r2SCAN with semicore states gives an O atom (bonded to 1 Ga and 3 Zn at 1.90 to 2.10 Å) in a-InGaZnO (In:Ga:Zn = 1:1:4) (defect-free, quenched sample 6) (remark: such values missed their lab check; a learned potential made the glass) a quadrupole coupling C_Q of ¹⁷O of -2.03 MHz.
LAK on r2SCAN geometries predicts that an O atom (bonded to 1 In and 2 Ga; 3.68 Å from the defect) at interstitial H (charge -1; as H on metal; nearest metals Ga at 1.6 Å, Ga at 1.7 Å, Ga at 2.7 Å, Ga at 3.1 Å and Ga at 3.1 Å) in amorphous indium gallium oxide with an atomic In:Ga ratio of 1:5 (remark: such values missed their lab check; a learned potential made the glass; usually not the lowest form at this charge) has a quadrupole coupling C_Q of ¹⁷O of 5.33 MHz.
r²SCAN gives an O atom (bonded to 1 In and 2 Zn; 1.56 Å from the defect) at interstitial H (charge -1; as a hydroxyl; nearest metals Zn at 2.2 Å, In at 2.4 Å, Zn at 2.4 Å, Zn at 2.7 Å and Zn at 3.0 Å) in a-InGaZnO (In:Ga:Zn = 1:1:2) (remark: such values missed their lab check; a learned potential made the glass; it may ionize in a larger cell; metals trap two of the electrons, and in HSE06 such forms are almost never as stable as charge +1) a quadrupole coupling C_Q of ¹⁷O of 3.01 MHz and a field-gradient asymmetry η of 0.87.
LAK on r2SCAN geometries predicts that an O atom (bonded to 1 Ga and 3 Zn; to 1 Ga and 2 Zn without the defect; 2.50 Å from the defect) at an O vacancy holding two H (charge +2; as one H on metal and a hydroxyl; the missing O was bonded to 1 Ga and 3 Zn; nearest metals Ga at 1.7 Å, Zn at 2.1 Å, Zn at 2.1 Å, Zn at 2.3 Å and Zn at 3.4 Å) in amorphous gallium zinc oxide with an atomic Ga:Zn ratio of 1:5 (remark: such values missed their lab check; a learned potential made the glass) has a quadrupole coupling C_Q of ¹⁷O of -3.18 MHz.
HSE06 on r2SCAN geometries gives an O atom (bonded to 1 Ga and 2 Zn; 3.54 Å from the defect) at an O vacancy holding one H (charge -1; as H on metal; the missing O was bonded to 2 Ga and 1 Zn; nearest metals Ga at 1.7 Å, Ga at 2.0 Å, Zn at 2.2 Å, Ga at 3.6 Å and Ga at 3.6 Å) in amorphous gallium zinc oxide with an atomic Ga:Zn ratio of 1:1 (remark: such values missed their lab check; a learned potential made the glass; metals trap two of the electrons) a quadrupole coupling C_Q of ¹⁷O of 4.92 MHz.
r2SCAN with semicore states predicts that an O atom (bonded to 4 In at 2.12 to 2.55 Å) in In2O3 with an amorphous structure (defect-free, quenched sample 5) (remark: such values missed their lab check; a learned potential made the glass) has a quadrupole coupling C_Q of ¹⁷O of -1.75 MHz.
HSE06 on r2SCAN geometries gives an O atom (bonded to 1 In and 3 Zn; 3.10 Å from the defect) at an O vacancy (charge 0; the missing O was bonded to 1 In and 3 Zn; nearest metals Zn at 1.7 Å, Zn at 1.8 Å, In at 2.2 Å, Zn at 2.7 Å and In at 3.0 Å) in amorphous indium zinc oxide with an atomic In:Zn ratio of 1:2 (remark: such values missed their lab check; a learned potential made the glass; it may ionize in a larger cell; includes a lasting rearrangement of the glass) a quadrupole coupling C_Q of ¹⁷O of 2.68 MHz.
HSE06 on r2SCAN geometries predicts that an O atom (bonded to 4 In; 3.44 Å from the defect) at interstitial H (charge +1; as a hydroxyl; nearest metals In at 2.3 Å, In at 2.6 Å, In at 2.7 Å, In at 2.9 Å and In at 3.3 Å) in a-InGaZnO (In:Ga:Zn = 3:1:1) (remark: such values missed their lab check; a learned potential made the glass; includes a lasting rearrangement of the glass) has a quadrupole coupling C_Q of ¹⁷O of 2.11 MHz.